Computed values

With r²SCAN, we obtain for an O atom (bonded to 1 In, 1 Ga and 2 Zn at 1.93 to 2.16 Å) in amorphous InGaZnO4 of low density (4.75 g/cm³) (defect-free, quenched sample 5) (remark: such values missed their lab check; a learned potential made the glass) a quadrupole coupling C_Q of ¹⁷O of -2.71 MHz and a field-gradient asymmetry η of 0.60.